DFT results

CoMnS3 (P21/m) was studied in DFT-LDA, where its N(E) within ~0.2 eV of E_F equals 0.495 states/eV per atom, its spin polarization ratio near the Fermi energy equals -13.76 % and its maximum local spin moment equals 2.076 μB.

an Al4CuNi2(11-20) slab (R-3m) (8.1 Å film) was studied in r2SCAN meta-GGA, where its N(E) within ~0.2 eV of E_F equals 0.450 states/eV per atom.

Within vdW-DF2, a CrF6Sr(11-20) slab (R-3m) (10.7 Å film) is found to have a N(E) within ~0.2 eV of E_F of 0.477 states/eV per atom, a spin polarization ratio near the Fermi energy of 100 % and a maximum local spin moment of 1.984 μB.

Within DFT (PBEsol), a RuZn3(100) slab (I4/mmm) (9.3 Å film) is found to have a N(E) within ~0.2 eV of E_F of 0.687 states/eV per atom.

a Ni7Pt3(110) slab (Pmm2) (6.3 Å film) was studied in r2SCAN meta-GGA, where its N(E) within ~0.2 eV of E_F equals 0.906 states/eV per atom, its spin polarization ratio near the Fermi energy equals -69.96 % and its maximum local spin moment equals 1.101 μB.

Within r2SCAN meta-GGA, Al4CoNi2 (R-3m) is found to have a N(E) within ~0.2 eV of E_F of 0.217 states/eV per atom.

a Fe2ScV(110) slab (P4/mmm) (10.3 Å film) was studied in WC, where its N(E) within ~0.2 eV of E_F equals 0.926 states/eV per atom.

a Cu3Au-type MgPt3(111) slab (11.3 Å film) was studied in SCAN+rVV10, where its N(E) within ~0.2 eV of E_F equals 0.775 states/eV per atom.

Within PBEsol+SOC, MnAu2Ga (Fm-3m) is found to have a N(E) within ~0.2 eV of E_F of 0.406 states/eV per atom, a maximum local spin moment of 3.739 μB and a largest absolute orbital contribution to an atom's magnetic moment of 0.015 μB.

AlGePt4Sc2 (Amm2) was studied in r2SCAN+SOC, where its N(E) within ~0.2 eV of E_F equals 0.266 states/eV per atom.

a Co2Ge2Ni(11-20) slab (P-6m2) (3.9 Å film) was studied in r2SCAN+rVV10 (remark: not the ground state), where its N(E) within ~0.2 eV of E_F equals 0.486 states/eV per atom and its maximum local spin moment equals 1.679 μB.

Within optPBE-vdW, the (100) surface of Ag7Cu (Cmmm) (19.4 Å film) is found to have a N(E) within ~0.2 eV of E_F of 0.275 states/eV per atom.

Within r2SCAN meta-GGA, the (110) surface of WRu5Al4 (P4/mmm) (8.4 Å film) is found to have a N(E) within ~0.2 eV of E_F of 0.767 states/eV per atom.

The (100) surface of VRu4Ge3 (I4/mmm) (8.4 Å film) was studied in HSE06 hybrid DFT, where its N(E) within ~0.2 eV of E_F equals 0.241 states/eV per atom and its maximum local spin moment equals 0.801 μB.

Within r2SCAN+SOC, the (11-20) surface of Ba6IrPt (R-3) (11.4 Å film) is found to have a N(E) within ~0.2 eV of E_F of 0.957 states/eV per atom.

Within r2SCAN meta-GGA, a Cu5Mo(110) slab (P4/mmm) (7.2 Å film) is found to have a N(E) within ~0.2 eV of E_F of 0.504 states/eV per atom.

an Ag5In4(001) slab (P-1) (8.8 Å film) was studied in DFT-LDA, where its N(E) within ~0.2 eV of E_F equals 0.422 states/eV per atom.

Within HISS, a Ca2Ga6Zn(110) slab (C2/m) (15.1 Å film) is found to have a N(E) within ~0.2 eV of E_F of 0.277 states/eV per atom.

CuNiSi2Y (I-4m2) was studied in r2SCAN+rVV10, where its N(E) within ~0.2 eV of E_F equals 0.365 states/eV per atom.

The (100) surface of PuAl4 (Imma) (4.4 Å film) was studied in r2SCAN+SOC (remark: not the ground state), where its N(E) within ~0.2 eV of E_F equals 0.892 states/eV per atom, its maximum local spin moment equals 5.253 μB and its largest absolute orbital contribution to an atom's magnetic moment equals 1.466 μB.

The (100) surface of Pt4CuSn (C2/m) (4.4 Å film) was studied in r2SCAN+D3(BJ) (remark: doubtful), where its N(E) within ~0.2 eV of E_F equals 1.032 states/eV per atom.

Within DFT (PBEsol), CrIr2Rh (I-4m2) is found to have a N(E) within ~0.2 eV of E_F of 0.912 states/eV per atom, a mean magnitude of the group velocity on the Fermi surface of 4.386 10⁵ m/s, a spin polarization ratio near the Fermi energy of 22.37 %, a Voigt–Reuss–Hill shear modulus of 207.4 GPa, an E_Hill of 512.8 GPa and a second-order elastic constant C11 of 519.6 GPa.

Within BLYP, the (11-20) surface of CsPtF6 (R-3m) (12.0 Å film) is found to have a N(E) within ~0.2 eV of E_F of 1.723 states/eV per atom.

a GaHf2Nb(110) slab (P4/mmm) (7.3 Å film) was studied in BEEF-vdW, where its N(E) within ~0.2 eV of E_F equals 1.138 states/eV per atom.

a Mo8TaW3(001) slab (Immm) (14.2 Å film) was studied in MS-B86bl, where its N(E) within ~0.2 eV of E_F equals 0.722 states/eV per atom.

Within DFT (PBEsol), the (001) surface of Y2GaTe (Cmcm) (8.2 Å film) is found to have a N(E) within ~0.2 eV of E_F of 0.847 states/eV per atom.

Within HSE06 hybrid DFT, a Ca3Ga2Pt4(010) slab (C2/m) (6.4 Å film) (remark: doubtful) is found to have a N(E) within ~0.2 eV of E_F of 0.370 states/eV per atom.

a Ta2TiW8(100) slab (C2/m) (15.6 Å film) was studied in r2SCAN meta-GGA, where its N(E) within ~0.2 eV of E_F equals 0.663 states/eV per atom.

CoNiCu3 (R3m) was studied in SOGGA, where its N(E) within ~0.2 eV of E_F equals 0.810 states/eV per atom, its spin polarization ratio near the Fermi energy equals -40.37 % and its maximum local spin moment equals 1.588 μB.

Within optPBE-vdW, CuPtZr4 (I422) is found to have a N(E) within ~0.2 eV of E_F of 1.088 states/eV per atom.

AuCu2Sn4 (R-3m) was studied in r2SCAN+D3(BJ), where its N(E) within ~0.2 eV of E_F equals 0.372 states/eV per atom.

A thin (0001)-oriented layer of HfNb2Ta2 (about 10 Å thick (on the ordered crystal's own axes), with Ti for the outermost Ta) was studied in LDA+SOC, where its N(E) within ~0.2 eV of E_F equals 1.770 states/eV per atom and its maximum local spin moment equals 0.000 μB.